Calculated properties

Compound, Space group, System, measured, Theory, Remark, γ_surf [J/m²]
SnCd2F6, I4/mmm, "(100) surface, 4.0 Å thick", -, PBE, -, 0.24
Pt, Fm-3m, "(001) surface, 4.0 Å thick", Pt (Fm-3m): mean surface energy = 2.28 J/m² (solid at melting point), PBEsol, doubtful: it includes the strain energy of another functional's geometry, 2.28
RuNiSi4, P4/mmm, "(101) surface, 9.5 Å thick", -, PET-OMat-S (machine-learned potential), -, 1.14
theta-Al2O3, -, "(100) surface, 22.7 Å thick", Al2O3 (phase not stated): mean surface energy = 0.905 J/m² (polycrystal), PBE+D3(BJ), doubtful: it includes the strain energy of another functional's geometry, 0.92
Y2ScAlN4, R3m, "(11-20) surface, 4.9 Å film", -, PBE, -, 2.27
delafossite CuInO2, -, "(10-10) surface, 6.8 Å thick", -, PBE+D3(BJ), doubtful: it includes the strain energy of another functional's geometry, 1.48
TiCd, P4/nmm, "(100) surface, 5.7 Å film", -, r2SCAN, doubtful: it includes the strain energy of another functional's geometry, 1.38
TaNb2C3, Immm, "(010) surface, 4.5 Å thick", -, SevenNet-l3i5 (machine-learned potential), -, 1.48
Fe2PtPd, Pmmm, "(110) surface, 6.5 Å thick", -, LDA, doubtful: it includes the strain energy of another functional's geometry, 2.23
PtSeTe, P3m1, "(11-20) surface, 3.9 Å thick", -, PET-OMat-S (machine-learned potential), -, 0.48
MnFeNi, Pmmm, "(110) surface, 6.0 Å thick", -, MACE-MPA-0 (machine-learned potential), -, 2.05
γ-TiCu, P4/nmm, "(110) surface, 4.4 Å thick", -, EAM (force field), -, 1.53
rhombohedral In2O3, -, "(0001) surface, 7.3 Å thick", -, PBE+D3(BJ), doubtful: it includes the strain energy of another functional's geometry, 1.31
Sb4S3Te3, C2/m, "(010) surface, 6.1 Å thick", -, LDA, -, 0.54
PdSeS, P2_1/c, "(001) surface, 8.5 Å thick", -, RPBE, doubtful: it includes the strain energy of another functional's geometry, 0.41
Hf4N3, I4/mmm, "(100) surface, 9.0 Å thick", -, PBEsol, -, 1.82
TiS, P-6m2, "(11-20) surface, 8.2 Å thick", -, SevenNet-l3i5 (machine-learned potential), -, 1.37
GaAlSb2, R3m, "(11-20) surface, 8.7 Å film", -, LDA, doubtful: it includes the strain energy of another functional's geometry, 0.68
face-centered cubic Ag, -, "(001) surface, 4.0 Å thick", Ag (Fm-3m): mean surface energy = 1.14 J/m² (crystal-vapor), SCC-DFTB (tight binding), -, 1.22
beta-Lu2Si2O7, -, "(110) surface, 15.8 Å thick", -, PET-OMAD-S (machine-learned potential), -, 0.81
TaVRu2, P4/mmm, "(110) surface, 10.3 Å thick", -, r2SCAN, -, 2.82
Ni3Fe, I4/mmm, "(100) surface, 7.0 Å film", -, SevenNet-0 (machine-learned potential), -, 1.97
rock-salt PbTe, -, "(001) surface, 13.1 Å thick", -, PBE+SOC, doubtful: it includes the strain energy of another functional's geometry, 0.13
GaAlAs2, R3m, "(11-20) surface, 8.0 Å thick", -, PBEsol, -, 0.74